Computed values

LC-ωPBE-D3(BJ)/SMD//B3LYP-D4 with no outer waters predicts that the aqueous conversion of [Fe(C6H19N4)(OH)(H2O)2]³⁺ (distorted octahedral, sextet, ligand bound by 3 amine N, protonated at amine N) to [Fe(C6H20N4)(OH)2(H2O)]³⁺ (square pyramidal, sextet, ligand bound by 2 amine N, protonated at amine N ×2) (balanced by liquid water; ligand, in any protonation state: triethylenetetramine) (remark: not checked against measurements) has a standard Gibbs energy change at 25 °C of 18.5 kJ/mol.
ωB97M-V/SMD//B3LYP-D4 with no outer waters predicts that the aqueous conversion of C4H5O5⁻ (singlet, protonated at alcohol O and carboxyl O) to C4H5O5⁻ (singlet, closed by a hydrogen bond from an acidic OH to another of its oxygens, protonated at alcohol O and carboxyl O) (ligand, in any protonation state: L-malate) (remark: not checked against measurements) has a standard Gibbs energy change at 25 °C of -13.6 kJ/mol.
LC-ωPBE-D3(BJ)/SMD//B3LYP-D4 with no outer waters predicts that the aqueous conversion of [Zn(C4H13N3)(H2O)3]²⁺ (octahedral, singlet, ligand bound by 3 amine N) to [Zn(C4H13N3)(H2O)2]²⁺ (trigonal bipyramidal, singlet, ligand bound by 3 amine N) (balanced by liquid water; ligand, in any protonation state: diethylenetriamine) (remark: not checked against measurements) has a standard Gibbs energy change at 25 °C of -16.8 kJ/mol.
r²SCAN-D4/SMD//B3LYP-D4 with no outer waters predicts that the aqueous conversion of [Fe(C5H11NO2S)(OH)(H2O)4]²⁺ (octahedral, sextet, ligand bound by 1 carboxyl O, protonated at amine N) to [Fe(C5H11NO2S)(OH)(H2O)2]²⁺ (octahedral, sextet, ligand bound by 1 amine N, 1 carboxyl O and 1 thioether S, protonated at carboxyl O) (balanced by liquid water; ligand, in any protonation state: L-methioninate) (remark: not checked against measurements) has a standard Gibbs energy change at 25 °C of 11.5 kJ/mol.
ωB97M-V/SMD//B3LYP-D4 with no outer waters predicts that the aqueous conversion of [Ti(C6H4O2)2(OH)(H2O)]⁻ (distorted octahedral, singlet, ligand bound by 4 phenolic O) to [Ti(C6H4O2)2(OH)]⁻ (square pyramidal, singlet, ligand bound by 4 phenolic O) (balanced by liquid water; ligand, in any protonation state: catecholate) (remark: not checked against measurements) has a standard Gibbs energy change at 25 °C of 2.5 kJ/mol.
ωB97M-V/SMD//B3LYP-D4 with no outer waters gives the aqueous conversion of [Ce(C6H15NO3)(H2O)5]³⁺ (capped square antiprismatic, doublet, ligand bound by 3 alcohol OH and 1 amine N, protonated at coordinated alcohol O ×3) to [Ce(C6H15NO3)(H2O)6]³⁺ (bicapped square antiprismatic, doublet, ligand bound by 3 alcohol OH and 1 amine N, protonated at coordinated alcohol O ×3) (balanced by liquid water; ligand, in any protonation state: triethanolamine) (remark: not checked against measurements) a standard Gibbs energy change at 25 °C of 14.8 kJ/mol.
LC-ωPBE-D3(BJ)/SMD//B3LYP-D4 with no outer waters gives the aqueous conversion of [Mn(C2H7O7P2)(H2O)4]⁺ (octahedral, sextet, ligand bound by 2 phosphoryl O, protonated at alcohol O and phosphoryl O ×3) to [Mn(C2H7O7P2)(H2O)3]⁺ (octahedral, sextet, ligand bound by 1 alcohol OH and 2 phosphoryl O, protonated at coordinated alcohol O and phosphoryl O ×3) (balanced by liquid water; ligand, in any protonation state: 1-hydroxyethane-1,1-diphosphonate) (remark: not checked against measurements) a standard Gibbs energy change at 25 °C of 3.3 kJ/mol.
ωB97M-V/SMD//B3LYP-D4 with 12 explicit outer waters and a learned potential's vibrations gives the aqueous conversion of [Fe(C3H2O4)(OH)(H2O)3]⁻ (octahedral, quintet, ligand bound by 2 carboxyl O) to [Fe(C3H2O4)(OH)(H2O)2]⁻ (trigonal bipyramidal, quintet, ligand bound by 2 carboxyl O) (balanced by liquid water; ligand, in any protonation state: malonate) (remark: not checked against measurements; unsure by about 10 kJ/mol) a standard Gibbs energy change at 25 °C of 7.0 kJ/mol.
LC-ωPBE-D3(BJ)/SMD//B3LYP-D4 with no outer waters predicts that the aqueous conversion of [Cr(C2H5O7P2)(OH)(H2O)3]⁻ (octahedral, quartet, ligand bound by 2 phosphoryl O, protonated at alcohol O and phosphoryl O) to [Cr(C2H4O7P2)(H2O)3]⁻ (octahedral, quartet, ligand bound by 1 alcohol O and 2 phosphoryl O, protonated at phosphoryl O) (balanced by liquid water; ligand, in any protonation state: 1-hydroxyethane-1,1-diphosphonate) (remark: not checked against measurements) has a standard Gibbs energy change at 25 °C of 8.1 kJ/mol.
ωB97M-V/SMD//B3LYP-D4 with no outer waters gives the aqueous conversion of [Zr(C2H3O3)(OH)(H2O)5]²⁺ (dodecahedral, singlet, ligand bound by 1 alcohol OH and 1 carboxyl O, protonated at coordinated alcohol O) to [Zr(C2H3O3)(OH)(H2O)4]²⁺ (pentagonal bipyramidal, singlet, ligand bound by 1 alcohol OH and 1 carboxyl O, protonated at coordinated alcohol O) (balanced by liquid water; ligand, in any protonation state: glycolate) (remark: not checked against measurements) a standard Gibbs energy change at 25 °C of -6.8 kJ/mol.
ωB97M-V/SMD//B3LYP-D4 with no outer waters predicts that the aqueous conversion of [Hf(H2P2O7)(OH)2(H2O)4] (capped trigonal prismatic, singlet, ligand bound by 1 phosphoryl O, protonated at phosphoryl O ×2) to [Hf(HP2O7)(OH)(H2O)3] (pentagonal bipyramidal, singlet, ligand bound by 3 phosphoryl O, protonated at phosphoryl O) (balanced by liquid water; ligand, in any protonation state: pyrophosphate) (remark: not checked against measurements) has a standard Gibbs energy change at 25 °C of -18.3 kJ/mol.
r²SCAN-D4/SMD//B3LYP-D4 with no outer waters predicts that the aqueous conversion of [Sr(SO4)(OH)(H2O)5]⁻ (capped trigonal prismatic, singlet, ligand bound by 1 sulfuryl O) to [Sr(SO4)(OH)(H2O)4]⁻ (capped trigonal prismatic, singlet, ligand bound by 2 sulfuryl O) (balanced by liquid water; ligand, in any protonation state: sulfate) (remark: not checked against measurements) has a standard Gibbs energy change at 25 °C of 0.4 kJ/mol.
r²SCAN-D4/SMD//B3LYP-D4 with no outer waters gives the aqueous conversion of [MoO(C2H4NO2)(OH)2(H2O)] (distorted octahedral, doublet, ligand bound by 1 amine N and 1 carboxyl O) to [MoO(C2H4NO2)(OH)2] (square pyramidal, doublet, ligand bound by 1 amine N and 1 carboxyl O) (balanced by liquid water; ligand, in any protonation state: glycinate) (remark: not checked against measurements) a standard Gibbs energy change at 25 °C of -11.0 kJ/mol.